{"formula": "pristine fcc Cu", "case": "tensile test along the (771) normal at 0 K with fixed in-plane lattice parameters and no shear, slip prevented by using the smallest cell, tension taken as positive", "xc": "RPBE", "normal stress σn (ε = 18%) [GPa]": 15.3, "normal stress σn (ε = 21%) [GPa]": 15.9, "normal stress σn (ε = 24%) [GPa]": 16.3, "normal stress σn (ε = 27%) [GPa]": 16.5, "normal stress σn (ε = 30%) [GPa]": 16.6, "normal stress σn (ε = 33%) [GPa]": 16.6}